Computed values

Task: estimate the r2SCAN with HSE06 band edges result for hydrogen at an interstitial site in GaCu2BS4 (I-4) (under the most favorable growth conditions for the defect).
Answer: energy of defect formation with the Fermi level at the gap centre 1.73 eV